Simulation summary

- wurtzite AlN in P63mc, Ca on Al's site next to O on N's site, charge +1, spin 1/2, about C1 symmetry, nucleus: N with 4 Al at 1.85 to 1.91 Å, 2.81 Å from the atom with the most spin: r2SCAN on HSE06 geometries ¹⁴N nuclear quadrupole coupling constant -0.14 MHz, atomic spin population (Voronoi partitioning) 0.061 electrons
- BN in F-43m, O dopant on a N site neighboring a B vacancy, charge -1, spin 1/2, about Cs symmetry, nucleus: N with 3 B at 1.47 to 1.49 Å, 2.74 Å from the atom with the most spin, mean of 2 alike: r2SCAN on HSE06 geometries ¹⁴N nuclear quadrupole coupling constant -2.37 MHz, atomic spin population (Voronoi partitioning) 0.112 electrons
- GaN, Be dopant on a Ga site neighboring a Ga vacancy, charge -1, spin 3/2, about C1 symmetry, nucleus: N with 3 Ga at 1.92 to 1.93 Å, 3.62 Å from the atom with the most spin, mean of 2 alike: r2SCAN on HSE06 geometries ¹⁴N nuclear quadrupole coupling constant 3.49 MHz, atomic spin population (Voronoi partitioning) 0.763 electrons